the Ti2Cu3Al (10-10) surface in P6_3/mmc, #194 (8.5 Å thin film) was studied in PBEsol, where its near-Fermi-level density of states (DOS, window half-width ≈ 0.2 eV) equals 0.856 states/eV per atom, its degree of spin polarisation around EF equals 16.78 % and its largest local magnetic moment (spin contribution) equals 1.006 Bohr magnetons. BaAu3Ga2 in P6/mmm, #191 was studied in r2SCAN, where its density ρ equals 11.04 g/cc and its average distance from each atom to its closest neighbor equals 2.811 Å.